TaVO5 (space group Cm), +3% uniaxial strain along [100]
functional: DFT-PBE
conduction-band effective mass: 3.48 mₑ

Hg6SeTe5 (space group P2/m)
functional: DFT (r2SCAN)
⟨d_NN⟩ (Hg site, 6-fold coordination): 3.110 Å

Sn3BaO4 (space group Cm), on the lattice of PbSn3O4
functional: r2SCAN+rVV10
theoretical band gap: 0.9 eV

NbTaP2 (space group P3m1)
functional: DFT-PBE
average volume per atom: 20 Å3/atom

NbMo (space group Cmmm), -1% biaxial strain in the (001) plane
functional: DFT-PBE
average DOS within approximately ±0.2 eV of the Fermi level: 0.626 states/eV per atom
average electron speed at the Fermi level: 7.594 10⁵ m/s
elastic strain energy: 3.252 meV/atom
mean biaxial stress (tension positive): -3.107 GPa

SnCo2Lu6 (space group Immm)
functional: DFT-PBE
lattice parameter a: 9.192 Å
b lattice parameter: 9.402 Å
c lattice constant: 9.734 Å

NiPtSi2 (space group Pmc2_1), +0.8% biaxial strain in the (010) plane
functional: CHGNet 0.3.0 (machine-learned potential)
elastic strain energy: 0.758 meV/atom
mean biaxial stress (tension positive): 1.044 GPa

BiAuAg2 (space group F-43m)
functional: DFT-PBE
remark: without LO-TO splitting
highest optical phonon frequency at Γ: 86 cm⁻¹

Sn4Ge4Te9S3 (space group P1), -4.5% uniaxial strain along [100], other dimensions held
functional: HSE06@PBE
remark: doubtful: the k-points may have missed a band edge, or a crossing of bands
theoretical band gap: 0.7 eV

GeSi2 (space group Cm), +1% uniaxial strain along [010]
functional: PET-OMAD-S (machine-learned potential)
average volume per atom: 21 Å3/atom

AlInCu2O4 (space group C2/m), +0.5% biaxial strain in the (001) plane
functional: DFT-PBEsol
maximum distance from In to its first-shell neighbors: 2.180 Å
lattice strain perpendicular to the (001) planes: -0.434 %

YScGa4N6 (space group Cm), +2.4% biaxial strain in the (001) plane
functional: rev-vdW-DF2
theoretical minimum direct band gap: 2.189 eV

Al2GaBN4 (space group Cm)
functional: PET-OMat-S (machine-learned potential)
remark: without LO-TO splitting
highest optical phonon frequency at Γ: 819 cm⁻¹

BiMnSbS4, two-dimensional crystal
functional: DFT-PBEsol
remark: doubtful
IP: 5.2 eV

Ba2ZrSnO6 (space group P4/mmm)
functional: DFT (r2SCAN)
conduction-band effective mass: 0.33 mₑ

Zr2SnBaO6 (space group Pmm2)
functional: PW91
conduction-band effective mass: 0.74 mₑ

Sc2GeSiO7 (space group Cm), +1.6% biaxial strain in the (001) plane, other dimensions held
functional: DFT-PBEsol
theoretical band gap: 4.3 eV

Zn2HgCdS4 (space group P3m1), -1% biaxial strain in the (10-10) plane
functional: Stillinger-Weber (force field)
elastic strain energy: 1.996 meV/atom
mean biaxial stress (tension positive): -1.466 GPa

HfSnS3Se (space group P3m1), +2.4% uniaxial strain along [1-100], other dimensions held
functional: rev-vdW-DF2
hole effective mass m_h* harmonically averaged over directions: 0.322 mₑ
elastic strain energy: 5.023 meV/atom
uniaxial stress (+ tensile, − compressive): 2.825 GPa

GeSiCSn (space group Cm), +0.5% uniaxial strain along [001]
functional: DFT-PBE
average DOS within approximately ±0.2 eV of the Fermi level: 0.285 states/eV per atom

Mo3Nb (space group P2/m)
functional: DFT-PBEsol
average volume per atom: 16 Å3/atom

NaMgHBr2 (space group Pmmm), at 1 GPa
functional: DFT-PBE
theoretical minimum direct band gap: 4.089 eV

SnGeSi6 (space group P-42m), at 2 GPa
functional: DFT-PBE
volumetric change: -2.481 %

ZnCdSi2O6 (space group R3)
functional: DFT-PBE
theoretical minimum direct band gap: 2.943 eV